DFT results

compound  symmetry  functional  heat of formation [eV per atom]
TaIr2Cu  I4/mmm  PET-MAD-S 1.6 (machine-learned potential)  -0.50